DFT results

3C-SiC, I substitutional on C, q = +1, without phonon-carrier scattering / PBEsol (partly with r²SCAN force constants) + T-matrix and Boltzmann transport (remark: the same calculation in r2SCAN missed its lab check on dopants that give free carriers; the defect's scattering is probably a little low; may not be converged in the phonon mesh; rough, as it's largely extrapolated to long waves; from a small supercell, whose images affect the defect strongly) / lattice thermal conductivity at 300 K (1e21 defects/cm³) 48.6 W/(m K)
AlN, Ce substitutional on Al, 1 × 10²⁰ cm⁻³ neutral defects, each with 1 unpaired spin / HSE06 (partly with r²SCAN force constants) + T-matrix and Boltzmann transport (remark: the same calculation in r2SCAN missed its lab check; leaves out scattering by the defect's spin or reorientation) / lattice thermal conductivity at 300 K (perpendicular to c) 107 W/(m K) / lattice thermal conductivity at 300 K (along c) 111 W/(m K)
β-Ga2O3 in C2/m, interstitial P, charge +5, no free-carrier scattering, 1e20 defects/cm³, averaged over directions / PBEsol (partly with r²SCAN force constants) + T-matrix and Boltzmann transport (remark: the same calculation in r2SCAN missed its lab check on dopants that give free carriers; the defect's scattering is probably a little low; rough, as a distortion around the defect is nearly unstable) / lattice thermal conductivity at 300 K (free paths limited by boundaries to 20 nm) 3.75 W/(m K) / lattice thermal conductivity at 300 K (free paths limited by boundaries to 100 nm) 4.97 W/(m K) / lattice thermal conductivity at 300 K (free paths limited by boundaries to 1000 nm) 6.47 W/(m K)
GaN, Na substitutional on Ga, orientation-averaged, defect charge +1, spin moment 3 μ_B, neglecting scattering by free electrons and holes / r²SCAN + T-matrix and Boltzmann transport (remark: this method missed its lab check on dopants that give free carriers; the defect's scattering is probably a little low; leaves out scattering by the defect's spin or reorientation; the change in the bonds probably reaches beyond the atoms calculated; sensitive to a small gap between the defect's levels) / lattice thermal conductivity at 300 K (1e17 defects/cm³) 240 W/(m K) / lattice thermal conductivity at 300 K (1e18 defects/cm³) 233 W/(m K) / lattice thermal conductivity at 300 K (1e19 defects/cm³) 188 W/(m K) / lattice thermal conductivity at 300 K (1e20 defects/cm³) 84.0 W/(m K)
β-Si3N4 in P63/m, Bi substitutional on Si, orientationally averaged, 1×10²⁰ cm⁻³ defects in the -1 charge state, Bi displaced on relaxation into an interstitial–vacancy-like pair, without phonon–carrier scattering / PBEsol (partly with r²SCAN force constants) + T-matrix and Boltzmann transport (remark: the same calculation in r2SCAN missed its lab check on dopants that give free carriers; the defect's scattering is probably a little low; this method makes the pure crystal's conductivity far too high) / lattice thermal conductivity at 300 K (free paths limited by boundaries to 20 nm) 14.6 W/(m K) / lattice thermal conductivity at 300 K (free paths limited by boundaries to 100 nm) 24.0 W/(m K) / lattice thermal conductivity at 300 K (free paths limited by boundaries to 1000 nm) 32.4 W/(m K)
diamond (C), La on a lattice site, 1 × 10²⁰ cm⁻³ neutral defects, each with 1 unpaired spin / PBEsol (partly with r²SCAN force constants) + T-matrix and Boltzmann transport (remark: the same calculation in r2SCAN missed its lab check; leaves out scattering by the defect's spin or reorientation; rough, as its electronic state depends on the k-points; the force constants are rough; sensitive to a small gap between the defect's levels) / lattice thermal conductivity at 300 K (free paths limited by boundaries to 20 nm) 59.1 W/(m K) / lattice thermal conductivity at 300 K (free paths limited by boundaries to 100 nm) 145 W/(m K) / lattice thermal conductivity at 300 K (free paths limited by boundaries to 1000 nm) 244 W/(m K)
BN in F-43m, La on B's site, charge +2, no free-carrier scattering, 1e20 defects/cm³ / PBEsol (partly with r²SCAN force constants) + T-matrix and Boltzmann transport (remark: the same calculation in r2SCAN missed its lab check on dopants that give free carriers; from a small supercell, whose images affect the defect strongly) / lattice thermal conductivity at 300 K (with only the defect's mass change) 330 W/(m K)
GaInZnO4 in R3m, Pt substitutional on Ga, ordered cell, charge-neutral, 1 unpaired e⁻, n_d = 1e20 cm⁻³, isotropic average / HSE06 (partly with r²SCAN force constants) + T-matrix and Boltzmann transport (remark: the same calculation in r2SCAN missed its lab check; leaves out scattering by the defect's spin or reorientation; the real, disordered material conducts heat much less well) / lattice thermal conductivity at 300 K (with only the defect's mass change) 20.7 W/(m K) / lattice thermal conductivity at 300 K (with only the defect's force-constant change) 20.0 W/(m K)
zinc-blende GaAs in F-43m, interstitial Zn, charge +1, 1 unpaired electron, no free-carrier scattering, 1e20 defects/cm³ / r²SCAN + T-matrix and Boltzmann transport (remark: this method missed its lab check on dopants that give free carriers; the defect's scattering is probably a little low; leaves out scattering by the defect's spin or reorientation) / lattice thermal conductivity at 300 K (free paths limited by boundaries to 20 nm) 5.54 W/(m K) / lattice thermal conductivity at 300 K (free paths limited by boundaries to 100 nm) 10.5 W/(m K) / lattice thermal conductivity at 300 K (free paths limited by boundaries to 1000 nm) 17.6 W/(m K)
wurtzite ZnO in P63mc, Sr on Zn's site, neutral, 1e20 defects/cm³ / HSE06 (partly with r²SCAN force constants) + T-matrix and Boltzmann transport (remark: the same calculation in r2SCAN missed its lab check) / lattice thermal conductivity at 300 K (perpendicular to c) 33.5 W/(m K) / lattice thermal conductivity at 300 K (along c) 33.8 W/(m K)
wurtzite BeO in P63mc, As on O's site, neutral, 1 unpaired electron, 1e20 defects/cm³ / HSE06 (partly with r²SCAN force constants) + T-matrix and Boltzmann transport (remark: the same calculation in r2SCAN missed its lab check; leaves out scattering by the defect's spin or reorientation; from a small supercell, whose images affect the defect strongly) / lattice thermal conductivity at 300 K (perpendicular to c) 124 W/(m K) / lattice thermal conductivity at 300 K (along c) 135 W/(m K)
MgO in Fm-3m, Re on Mg's site, charge -1, no free-carrier scattering, 1e20 defects/cm³ / HSE06 (partly with r²SCAN force constants) + T-matrix and Boltzmann transport (remark: the same calculation in r2SCAN missed its lab check on dopants that give free carriers; the defect's scattering is probably a little low) / lattice thermal conductivity at 300 K (free paths limited by boundaries to 20 nm) 15.3 W/(m K) / lattice thermal conductivity at 300 K (free paths limited by boundaries to 100 nm) 21.8 W/(m K) / lattice thermal conductivity at 300 K (free paths limited by boundaries to 1000 nm) 27.1 W/(m K)
monoclinic HfO2, B substitutional on Hf, orientationally averaged, 1×10²⁰ cm⁻³ defects in the +3 charge state, B displaced on relaxation into an interstitial–vacancy-like pair, without phonon–carrier scattering / HSE06 (partly with r²SCAN force constants) + T-matrix and Boltzmann transport (remark: the same calculation in r2SCAN missed its lab check on dopants that give free carriers; the defect's scattering is probably a little low; the host's anharmonic force constants fit less well than usual) / lattice thermal conductivity at 300 K (with only the defect's force-constant change) 8.58 W/(m K)
zinc-blende GeSi, W substitutional on Si, ordered configuration, -1 charge state, spin moment 1 μ_B, carrier scattering excluded, defect density 1e20 cm⁻³ / r²SCAN + T-matrix and Boltzmann transport (remark: this method missed its lab check on dopants that give free carriers; leaves out scattering by the defect's spin or reorientation; the real, disordered material conducts heat much less well; the force constants are rough; sensitive to a small gap between the defect's levels) / lattice thermal conductivity at 300 K (free paths limited by boundaries to 20 nm) 7.06 W/(m K) / lattice thermal conductivity at 300 K (free paths limited by boundaries to 100 nm) 12.9 W/(m K) / lattice thermal conductivity at 300 K (free paths limited by boundaries to 1000 nm) 19.9 W/(m K)